Simulation summary

DFT-PBEsol run on CdI2-type CoBr₂ finished: shear modulus of a randomly oriented polycrystal = 9.17 GPa, isotropic Young's modulus = 22.8 GPa, isotropic transverse contraction ratio = 0.246, C11 = 65.4 GPa, C12 = 17.9 GPa, C13 = 3.8 GPa